DFT results

Within GGA-PBEsol, the (11-20) surface of AlBN2 (P3m1) (4.3 Å film) is found to have a mean distance to the nearest neighbour of 1.575 Å, a distance between the film's outermost nuclei of 3.065 Å and a shortest distance between two atoms of 1.430 Å. Within GGA-PBEsol, ordered In$_{0.6}$Al$_{0.4}$P(11$\bar{2}$0) surface (R3m) (4.0 Å thick film) is found to have a mean distance to the nearest neighbour of 2.392 Å, a distance between the film's outermost nuclei of 2.677 Å and a shortest distance between two atoms of 2.293 Å. Within GGA-PBE, Ni$_{3}$Al$_{2}$Sb$_{2}$(010) surface (Cm) (9.8 Å thick film) is found to have a mean distance to the nearest neighbour of 2.478 Å, a distance between the film's outermost nuclei of 8.408 Å and a shortest distance between two atoms of 2.389 Å. The (0001) surface of alpha-quartz GeO2 (P3121) (9.5 Å film) was studied in GGA-PBEsol (remark: doubtful), where its mean distance to the nearest neighbour equals 1.760 Å, its distance between the film's outermost nuclei equals 7.151 Å and its shortest distance between two atoms equals 1.752 Å. Within PBE+D3(BJ), a nanosheet of 4Hc-TaSe$_{2}$ (P6$_{3}$mc) (4 layers thick) is found to have a mean distance to the nearest neighbour of 2.596 Å, a height between the outermost atoms of 22.05 Å and a mean spacing of the layers of 6.225 Å. Within GGA-PBEsol, the (11-20) surface of wurtzite GaSb (P63mc) (4.3 Å film) is found to have a mean distance to the nearest neighbour of 2.599 Å, a distance between the film's outermost nuclei of 2.716 Å and a shortest distance between two atoms of 2.599 Å. Within GGA-PBEsol, ordered Mg$_{0.8}$Zn$_{0.2}$O(110) surface (I4/m) (4.7 Å thick film) is found to have a mean distance to the nearest neighbour of 1.999 Å, a distance between the film's outermost nuclei of 3.827 Å and a shortest distance between two atoms of 1.951 Å. A (110)-oriented film of TiAu (approximately 7 Å thick, with Cu on the outermost Au sites) was studied in GGA-PBEsol, where its mean distance to the nearest neighbour equals 2.602 Å, its height between the outermost atoms equals 5.499 Å and its distance from a replaced site to the nearest atom of the rest of the film equals 2.536 Å. Sc$_{2}$GaN$_{3}$(10$\bar{1}$0) surface (P$\bar{3}$m1) (5.5 Å thick film) was studied in GGA-PBE, where its mean distance to the nearest neighbour equals 1.970 Å, its distance between the film's outermost nuclei equals 5.108 Å and its shortest distance between two atoms equals 1.861 Å. Within rev-vdW-DF2, a nanosheet of GeSb$_{2}$Se$_{2}$Te$_{2}$ (R3m) (1 ML) is found to have a mean distance to the nearest neighbour of 2.873 Å, a height between the outermost atoms of 10.83 Å and a lattice constant a of 4.109 Å. Within GGA-PBE, monoclinic ZrO$_{2}$(001) surface (10.6 Å thick film) (remark: doubtful: the cells may differ in a second way, such as a distortion that only some of them made, so their differences needn't come from the stated change) is found to have a mean distance to the nearest neighbour of 2.012 Å, a distance between the film's outermost nuclei of 10.04 Å and a shortest distance between two atoms of 1.974 Å. The (110) surface of HfPtS2Se2 (Imm2) (15.8 Å film) was studied in GGA-PBE, where its mean distance to the nearest neighbour equals 2.468 Å, its distance between the film's outermost nuclei equals 13.70 Å and its shortest distance between two atoms equals 2.391 Å. Within GGA-PBEsol, RuCoNi(010) surface (P2$_{1}$/m) (3.8 Å thick film) is found to have a mean distance to the nearest neighbour of 2.360 Å, a distance between the film's outermost nuclei of 2.385 Å and a shortest distance between two atoms of 2.295 Å. A nanosheet of FeSe (P4/nmm) (3 layers thick) was studied in rev-vdW-DF2 (remark: doubtful), where its mean distance to the nearest neighbour equals 2.300 Å, its height between the outermost atoms equals 13.81 Å and its mean spacing of the layers equals 5.499 Å. Within GGA-PBEsol, WRuO$_{4}$(100) surface (Cmmm) (13.5 Å thick film) is found to have a mean distance to the nearest neighbour of 1.905 Å, a distance between the film's outermost nuclei of 13.36 Å and a shortest distance between two atoms of 1.780 Å. A nanosheet of HfPt$_{2}$Se$_{6}$ (C2/m) (1 ML) was studied in PBE+D3(BJ), where its mean distance to the nearest neighbour equals 2.543 Å, its height between the outermost atoms equals 3.226 Å, its lattice constant a equals 3.721 Å and its lattice constant b equals 18.45 Å. The (100) surface of ZrTiO4 (C2) (4.9 Å film) was studied in GGA-PBEsol, where its mean distance to the nearest neighbour equals 1.871 Å, its distance between the film's outermost nuclei equals 4.082 Å and its shortest distance between two atoms equals 1.795 Å. Within GGA-PBEsol, the (0001) surface of alpha-quartz SiO2 (P3221) (9.1 Å film) is found to have a mean distance to the nearest neighbour of 1.595 Å, a distance between the film's outermost nuclei of 8.162 Å and a shortest distance between two atoms of 1.525 Å. A nanosheet of TaPbPCl (P3m1) (1 ML) was studied in PBE+D3(BJ), where its mean distance to the nearest neighbour equals 2.541 Å, its height between the outermost atoms equals 5.935 Å and its lattice constant a equals 3.316 Å. The (010) surface of monoclinic HfO2 (P21/c) (7.7 Å film) was studied in GGA-PBEsol, where its mean distance to the nearest neighbour equals 2.008 Å, its distance between the film's outermost nuclei equals 6.740 Å and its shortest distance between two atoms equals 1.913 Å. Within GGA-PBE, Ca$_{2}$InN(001) surface (Cmcm) (12.5 Å thick film) is found to have a mean distance to the nearest neighbour of 2.522 Å, a distance between the film's outermost nuclei of 10.32 Å and a shortest distance between two atoms of 2.337 Å. Within GGA-PBE, GaAl$_{2}$NP$_{2}$(100) surface (I$\bar{4}$m2) (7.3 Å thick film) is found to have a mean distance to the nearest neighbour of 2.111 Å, a distance between the film's outermost nuclei of 6.127 Å and a shortest distance between two atoms of 1.876 Å. Within GGA-PBEsol, a (111) film of Co (about 8 Å thick, with Ag for the outermost Co) is found to have a mean distance to the nearest neighbour of 2.408 Å, a height between the outermost atoms of 6.718 Å and a distance from a replaced site to the nearest atom of the rest of the film of 2.796 Å. Within r2SCAN meta-GGA, AlTaO$_{4}$(100) surface (C2/m) (5.8 Å thick film) is found to have a mean distance to the nearest neighbour of 1.836 Å, a distance between the film's outermost nuclei of 4.063 Å and a shortest distance between two atoms of 1.784 Å.